At the hybrid DFT (HSE06) level, calcium lanthanum scandium oxide (CaLa8Sc7O24) [P-1, triclinic] shows a ρ_calc of 5.68 g/cm3 and a formation energy with respect to competing phases of 59 meV per atom. According to DFT (r2SCAN), Ba2AuBi intermetallic [Fm-3m, cubic] has a ρ_calc of 7.76 g/cm3, a formation energy with respect to competing phases of 26 meV per atom and an energy of cohesion of 3.48 eV/atom. According to DFT (r2SCAN), Ga2Zr5N3 [R-3m] has a ρ_calc of 6.94 g/cm3, a formation energy with respect to competing phases of 66 meV per atom, an energy of cohesion of 6.25 eV/atom and a density of states at the Fermi level of 0.33 per eV per atom. According to r2SCAN+rVV10, MgZnSe2 [Pmn21] has a ρ_calc of 4.25 g/cm3, a formation energy with respect to competing phases of 25 meV per atom and an energy of cohesion of 3.35 eV/atom. At the revTPSS level, calcium titanium nitride (CaTi2N3) [Immm, orthorhombic] shows a ρ_calc of 4.16 g/cm3 and a density of states at the Fermi level of 0.39 per eV per atom. At the r2SCAN+U level, barium calcium molybdenum fluoride (BaCaMoF7) [P2_1/c, monoclinic] shows a ρ_calc of 4.47 g/cm3 and a formation energy with respect to competing phases of 27 meV per atom. At the DFT (r2SCAN) level, Y4SbS2 [Cmcm, orthorhombic] shows a ρ_calc of 5.18 g/cm3, a formation energy with respect to competing phases of 10 meV per atom, an energy of cohesion of 5.27 eV/atom and a density of states at the Fermi level of 0.32 per eV per atom. At the DFT (r2SCAN) level, rubidium copper tantalum telluride (RbCu2TaTe4) [Ama2, orthorhombic] shows a ρ_calc of 5.84 g/cm3, a formation energy with respect to competing phases of -8 meV per atom and an energy of cohesion of 3.76 eV/atom. At the DFT (r2SCAN) level, Lu2Ni2GaGe3 [Immm] shows a ρ_calc of 9.35 g/cm3, a formation energy with respect to competing phases of -22 meV per atom, an energy of cohesion of 4.75 eV/atom and a density of states at the Fermi level of 0.29 per eV per atom. At the DFT (r2SCAN) level, Co2VSn intermetallic [Fm-3m, cubic] shows a ρ_calc of 8.95 g/cm3, a formation energy with respect to competing phases of -2 meV per atom, an energy of cohesion of 4.43 eV/atom and a density of states at the Fermi level of 0.91 per eV per atom. According to r2SCAN+rVV10, smithsonite (zinc(II) carbonate) [R-3c, rhombohedral] has a ρ_calc of 4.51 g/cm3, a formation energy with respect to competing phases of -127 meV per atom and an energy of cohesion of 5.21 eV/atom. Experiment gives ZnCO3 (R-3c) a density of 4398 kg/m³ (293 K). According to r2SCAN+rVV10, (H3O)2HfF6 [P-3m1] has a ρ_calc of 2.96 g/cm3, a formation energy with respect to competing phases of 55 meV per atom and an energy of cohesion of 4.36 eV/atom.